At the rev-vdW-DF2 level, oxygen-assisted abstraction Rh(CH2CHCH2)(CO)2* + O* → Rh(CO)2* + CH2CH(CH2)O* on Rh(211) precovered with 7.5 O per nm² (surface cell area 1.07 nm²) (remark: this method missed its lab check on clean surfaces' barriers; the layer rearranges into a higher form than its reference, and a lower one may exist; the barrier may be too low, as DFT didn't follow the whole path; DFT didn't follow the whole path) shows a ΔE‡ from the separately adsorbed reactants of 1.62 eV.

According to ωB97M-V/SMD//B3LYP-D4, Zr-O bond breaking by F⁻(aq) in ZrO2 modeled as a Zr(OH)3-OZr(OH)3 cluster (no extra explicit H2O, [etchant] = 1 M, pathway where the new group coordinates to the metal first) (remark: this method missed its lab check; includes the metal's uptake of water; the metal may hold too few waters; with so few waters the separated reactants lie too high, so the etchant seems too reactive; forms with a further bridge, which can be much lower, were left out) has an electronic energy of the reactant complex relative to the isolated reactants of -71.9 kJ/mol, an electronic energy of the first transition state (Zr-F bond formation) relative to the separated reactants of -66.4 kJ/mol, an electronic energy change from separated reactants to the intermediate in which the metal has gained a ligand other than water and the bond is still intact of -136.3 kJ/mol, an electronic energy change from the isolated reactants to transition state 2 (Zr-O bond dissociation) of -51.5 kJ/mol and a ΔE_elec of the product complex vs. separated reactants of -52.0 kJ/mol.

At the rev-vdW-DF2//r2SCAN+rVV10 level, the etch step *TaO + *F → TaOF(g) (the Ta is an adatom, and takes F from the terrace) on Ta(110) with its terrace covered by 3.3 F per nm² (1.23 nm² surface cell) (remark: not checked against measurements) shows an energy of reaction with the products at infinite separation of 4.94 eV, a ΔE to the adsorbed final state, prior to desorption of -0.33 eV, a desorption energy of the product molecule of 5.27 eV, a reaction energy to the adsorbed product in its lowest form found of -0.65 eV and an energy to desorb the gaseous product from its lowest-energy adsorbed form found of 5.59 eV.

According to RPBE on r2SCAN geometries, vacancy-mediated migration of Li in Al3Ni2 in P-3m1, trigonal (substitutional on the Ni site, paired with V_Ni) (remark: not checked against measurements; the whole cell distorts, so it may depend on the cell's size; activation energies built on it missed their lab check) has a migration barrier in all three dimensions of 2.31 eV and an energy of the highest solute–vacancy exchange transition state above the lowest-energy solute–vacancy pair of 1.31 eV.

According to r2SCAN molecular dynamics, the As primary knock-on atom (PKA) in aluminum arsenide in F-43m, cubic (PKA bonded to 4 Al, 144-atom supercell, T = 0 K, recoil about 3° off [-1-1-1] and 3° from the direction to a bonded neighbor, impact parameter 0.1 Å with the Al atom 2.5 Å ahead, single trajectory at a PKA energy of 11.9 eV) has a recoil atom displacement after 7.12 fs of 0.39 Å, a recoil atom displacement after 9.26 fs of 0.50 Å, a recoil atom displacement after 13.95 fs of 0.71 Å, a recoil atom displacement after 19.43 fs of 0.91 Å, a recoil atom displacement after 26.92 fs of 1.07 Å and a recoil atom displacement after 40.55 fs of 1.23 Å.

At the G0W0@ωB97X-D3(BJ)//ωB97X-D3(BJ) level, gaseous MnCp(CO)2(PF3) (name: dicarbonyl(cyclopentadienyl)(trifluorophosphine)manganese) (remark: not checked against measurements) shows an electron binding energy of occupied level 25, numbered downward from the highest with degenerate levels taken together of 34.1 eV, an electron binding energy of occupied level 26, numbered downward from the highest with degenerate levels taken together of 38.0 eV and an electron binding energy of occupied level 27, numbered downward from the highest with degenerate levels taken together of 39.4 eV.

At the r2SCAN with semicore states level, a Zn atom (bonded to 4 O at 1.98 to 2.08 Å) in Ga-Zn-O in the amorphous phase (Ga:Zn at. ratio 1:5) (defect-free, melt-quenched sample 6) (remark: such values missed their lab check; a learned potential made the glass) shows a ⁶⁷Zn quadrupole coupling constant (C_Q) of -14.4 MHz.

According to optB88-vdW//rev-vdW-DF2, NbI5* dissociation to NbI4* + I* on the (10-12) face of Si-terminated NbSi2 carrying 6.5 CH3 per nm² (surface cell area 1.53 nm²) (remark: the same calculation in rev-vdW-DF2 missed its lab check on clean surfaces' barriers; the barrier may be far too high, as the path may not begin at the reactant's lowest pose; the surface itself rearranges; the layer rearranges into a higher form than its reference, and a lower one may exist; may include a further rebuilding of the surface) has an E_TS − E(gas-phase reactant) of 0.90 eV.

At the r²SCAN level, interstitial carbon near the 4H-SiC(0001)/Al2O3 interface (2.8 Å into the amorphous Al2O3 from interface 1, the Si face, (0001), of 4H-SiC against Al2O3, bonded to 1 Al + 2 O at charge +2, bonded to 2 Al + 1 H + 1 O at charge -2) (remark: one site in one model; its rebonding leaves an atom further out short of a bond; the defect moves or rebonds away from this site; the same calculation in HSE06 missed its lab check) shows an ε(0/-1) − E_VBM, 4H-SiC of 1.34 eV.

At the r2SCAN+rVV10 level, MeOH adsorbed on bare Ru(10-10) (coverage 1.09 per nm², intact) shows a deformation energy of the surface of 0.02 eV, an adsorbate deformation energy of 0.02 eV, a ΔE_int of the deformed adsorbate and slab of -1.11 eV, a nonlocal dispersion contribution to the adsorption energy of -0.25 eV, a ΔZPE_ads of 0.04 eV and a maximum harmonic frequency of the adsorbate of 3628 1/cm.

At the ωB97X-D3(BJ) level, the gas-phase abstraction reaction between Sb(N(CH3)2)3 and oxygen atoms producing Sb(CH3NCH2)(N(CH3)2)2 plus OH shows a transition-state entropy relative to the separated reactants at 298 K and 1 bar for the triplet pathway of -107.3 J/(mol K) and a zero-point energy contribution to the activation enthalpy relative to the separated reactants on the triplet pathway of -15.8 kJ/mol.

According to TASK on r2SCAN geometries, cubic SrTiO3 (Pm-3m) with La at 6.25% of the Sr positions and a dopant density of 1.0 × 10²¹ /cm³ (neutral dopants on a regular lattice, r2SCAN cell of the dopant-free crystal, SOC off) (remark: not checked against measurements; forms that distort the whole host were lower) has a free electrons per dopant of 1.

According to r2SCAN-D4/SMD//B3LYP-D4, the Si–N bond-breaking reaction of Si(OH)F2-NHSiH3 (a cluster representing silicon nitride) with HF and HCl in water (associative mechanism, 3 additional explicit waters, preformed etchant complex at 1 mol/L) (remark: this method missed its lab check) has a G(reactant complex) − G(separated reactants) at 25 °C of 15.7 kJ/mol, a relative Gibbs energy of TS1 (Si-F bond forming and H transfer, 25 °C, separated reactants taken as zero) of 41.0 kJ/mol, a free energy of the adduct intermediate relative to the isolated reactants at 25 °C of -23.0 kJ/mol and a free energy of the product complex with respect to the isolated reactants at 25 °C of -52.6 kJ/mol.

At the harmonic transition-state theory on r2SCAN+rVV10//rev-vdW-DF2 level, *HCHO → *CH2 + *O on CO*-precovered Mo(110), 12.5 CO* nm⁻² (surface cell area 1.12 nm²) (remark: the same calculation in rev-vdW-DF2 missed its lab check on clean surfaces' barriers; any barrier to entering the layer is left out) shows a log10(s_r) at 300 °C, with s_r the reactive sticking coefficient without blocking by the layer of -0.3.

At the PBEsol on HSE06 geometries level, Cl on O's site next to Ga on Al's site in α-Al2O3 in R-3c (charge +2, spin 1/2, about C1 symmetry, nucleus: Al with 6 O at 1.81 to 2.02 Å, 1.86 Å from the atom with the most spin) shows a net spin within the atom's Voronoi cell of -0.004 electrons.

At the rev-vdW-DF2 level, the band of the C-H stretch of CH3 bonded to N (the lower in wavenumber of 2 such; 2 modes per cell) at the reacting site after the step SiMe3* → SiMe2* + Me* (earlier: SiMe3(NMe2) dissociates at its bond to NMe2) on pristine Ir(111) (cell area 1.0 nm²) (remark: not checked against measurements; the product may have lower forms) shows an integrated IR absorption intensity per cell, polarised along the surface normal of 1.1 km/mol.

At the rev-vdW-DF2 level, atomic O adlayer on Al/Ru-terminated RuAl(110) (surface cell area 1.01 nm²) shows a work function Φ at 7.9 nm⁻² of 5.94 eV and a mean Bader charge per adsorbate at 7.9 per nm² of -1.44 e.

At the PBEsol on HSE06 geometries level, Ru on the Ti site in tetragonal strontium titanate in I4/mcm, tetragonal (charge -1, spin 1/2, about C4h symmetry, nucleus: Ti with 6 O at 1.90 to 1.99 Å, 3.88 Å from the atom with the most spin, mean of 4 alike) (remark: not checked against measurements; some of the distortion may be the host's own; the sign means little, as η is near 1) shows a quadrupole coupling constant eQV_zz/h for titanium-47 of 3.52 MHz.

According to HISS, V_O with 2 N substituting for 2 adjacent O, near the amorphous Al2O3/amorphous SiO2 interface (z = 0.6 Å into amorphous Al2O3, with z = 0 at interface 1) (remark: one site in one model; the glass itself may hold the carrier; includes a wider rearrangement of the stack; the same calculation in HSE06 missed its lab check) has a trap energy E_T − E_V for the -1/-2 transition, with respect to the a-Al2O3 valence band of 6.10 eV.

According to PBEsol ΔSCF on r2SCAN geometries, the complex formed by antisite Si on the C sublattice and antisite C on the Si sublattice in 4H-silicon carbide (4H polytype, charge 0, on the Si site with 4 C at 1.88 to 1.89 Å and the C site with 4 Si at 1.88 to 1.90 Å, atom: Si with 1 C at 1.85 Å and 3 Si at 2.19 to 2.20 Å, part of the defect) (remark: such values missed their lab check; the frozen core may make Si's shifts 10 to 20% too large) has a Si 2p core-level shift with respect to the site-averaged pristine bulk value of -2.15 eV.

According to RPBE//rev-vdW-DF2, the decomposition of surface-bound CH2CCH2O to surface-bound CH2CCH2 and oxygen adatom on Co(0001) (remark: not checked against measurements; the program warned about an electronic state) has a Δ_rE for separately adsorbed species of -0.55 eV.

According to RPBE//r2SCAN+rVV10, the reaction SiH2Cl* → SiH2* + Cl* (decomposition of an adsorbed fragment; the group's Cl moves to a surface Si atom that is three or more bonds from its site, and its Si atom bonds to a surface Si atom that is two bonds from its site) at the two atoms of one dimer (Si-SiH2Cl and Si-Cl) on otherwise clean Si(001)-2×1 with one P atom in the nearest like top site not bonded to the site (2.36 nm² surface cell) (remark: not checked against measurements; a state with two lone dangling bonds may have a lower, spin-polarized form; its electronic state is in doubt; the reference surface relaxed to a lower form) has a ΔE_rxn of -0.25 eV.

At the r2SCAN+rVV10 level, ZrO2:Ho (Pca2₁, 6.25% cation-site substitution, 1.56% of O sites vacant for charge balance) (cell and ions relaxed to zero stress, single Zr30Ho2O63 SQS cell) shows a Q_Bader(Ho), mean of 2.20 e, a Q_Bader(Zr), mean of 2.69 e and a Q_Bader(O), mean of -1.35 e.

At the r2SCAN on r2SCAN+rVV10 geometries level, a Cl atom (bonded to Si) of intact adsorbed Si(nPr)Cl3 on OH-terminated anatase TiO2(001) (4.7 terminal OH nm⁻²) (adsorbed at an areal density of 0.78/nm²) (remark: the real surface's full reconstruction is left out) shows a Bader effective charge of chlorine in the ground state of -0.74 e, a Bader atomic charge q(Cl) in the core-hole final state, hole charge counted of 0.02 e and a core-hole-induced increase in the adsorbate's Bader electron count (overestimates CT) of 0.17.